| Compound | Space group | Functional | Result |
|---|---|---|---|
| AgRh3Sr2Sb4 | P-4m2 | r2SCAN | plasma frequency 4.20 eV; rms Fermi velocity 5.59 ×10⁵ m/s; resistivity times mean free path 16.2 ×10⁻¹⁶ Ω m²; lowest plasma frequency 3.06 eV; highest plasma frequency 4.66 eV; resistivity times mean free path along best axis 13.1 ×10⁻¹⁶ Ω m² |
| La2Ga3Si2 | C2/m | r2SCAN | plasma frequency 3.87 eV; rms Fermi velocity 6.25 ×10⁵ m/s; resistivity times mean free path 21.4 ×10⁻¹⁶ Ω m²; lowest plasma frequency 3.75 eV; highest plasma frequency 3.97 eV; resistivity times mean free path along best axis 21.2 ×10⁻¹⁶ Ω m² |
| ZnPtIrTi | F-43m | r2SCAN | plasma frequency 4.72 eV; rms Fermi velocity 3.96 ×10⁵ m/s; resistivity times mean free path 9.44 ×10⁻¹⁶ Ω m² |
| Zr4N3 | C2/m | r2SCAN | plasma frequency 3.97 eV; rms Fermi velocity 4.83 ×10⁵ m/s; resistivity times mean free path 15.9 ×10⁻¹⁶ Ω m²; lowest plasma frequency 3.29 eV; highest plasma frequency 4.32 eV; resistivity times mean free path along best axis 13.1 ×10⁻¹⁶ Ω m² |
| Nb2CuSe4 | P3m1 | r2SCAN+rVV10 | plasma frequency 2.26 eV; rms Fermi velocity 3.05 ×10⁵ m/s; resistivity times mean free path 30.4 ×10⁻¹⁶ Ω m²; lowest plasma frequency 0.55 eV; highest plasma frequency 2.74 eV; resistivity times mean free path along best axis 20.8 ×10⁻¹⁶ Ω m² |
| Fe5Co2 | I4/mmm | r2SCAN | plasma frequency 6.02 eV; rms Fermi velocity 6.17 ×10⁵ m/s; resistivity times mean free path 11.2 ×10⁻¹⁶ Ω m²; lowest plasma frequency 5.95 eV; highest plasma frequency 6.14 eV; resistivity times mean free path along best axis 10.7 ×10⁻¹⁶ Ω m² |
| AlZnPd2Sc4 | R-3m | r2SCAN | plasma frequency 4.41 eV; rms Fermi velocity 4.80 ×10⁵ m/s; resistivity times mean free path 12.5 ×10⁻¹⁶ Ω m²; lowest plasma frequency 4.25 eV; highest plasma frequency 4.49 eV; resistivity times mean free path along best axis 12.2 ×10⁻¹⁶ Ω m² |
| In2Sr8P | C2/m | r2SCAN | plasma frequency 1.73 eV; rms Fermi velocity 2.87 ×10⁵ m/s; resistivity times mean free path 57.2 ×10⁻¹⁶ Ω m²; lowest plasma frequency 0.83 eV; highest plasma frequency 2.59 eV; resistivity times mean free path along best axis 30.7 ×10⁻¹⁶ Ω m² |